First-principles data

Task: estimate the Boltzmann transport with scattering in proportion to the density of states (r²SCAN's bands fitted to HSE06's, with spin-orbit coupling) result for FeSi-type RuSi.
Answer: Seebeck coefficient α (no doping, 600 K, 1/τ ∝ DOS) 367 μV K⁻¹, n-type Seebeck coefficient S (n = 10²¹ cm⁻³, T = 600 K, τ⁻¹ ∝ DOS) -241 μV K⁻¹ and thermoelectric power for 10²¹ holes/cm³ at 600 K assuming a relaxation time inversely proportional to the density of states 123 μV K⁻¹

Task: estimate the Boltzmann transport with scattering in proportion to the density of states (r²SCAN's bands fitted to HSE06's, with spin-orbit coupling) result for Sb2TeSe2 [R3m] (temperature: 600, bands: hse06).
Answer: Seebeck coefficient α (no doping, 600 K, 1/τ ∝ DOS) -133 μV K⁻¹

Task: estimate the Boltzmann transport with scattering in proportion to the density of states (r²SCAN's bands fitted to HSE06's, with spin-orbit coupling) result for rhombohedral Pb₂SeS [R3̄m] (temperature: 600, bands: hse06).
Answer: Seebeck coefficient α (no doping, 600 K, 1/τ ∝ DOS) -19 μV K⁻¹

Task: estimate the Boltzmann transport with scattering in proportion to the density of states (r²SCAN's bands fitted to HSE06's, with spin-orbit coupling) result for LaRhSe3 [Pnma] (temperature: 600, bands: hse06).
Answer: Seebeck coefficient α (no doping, 600 K, 1/τ ∝ DOS) 482 μV K⁻¹

Task: estimate the Boltzmann transport with scattering in proportion to the density of states (r²SCAN's bands fitted to HSE06's, with spin-orbit coupling) result for rhombohedral Bi₂SnTe₄ [R3̄m] (temperature: 600, bands: hse06).
Answer: Seebeck coefficient α (no doping, 600 K, 1/τ ∝ DOS) -9 μV K⁻¹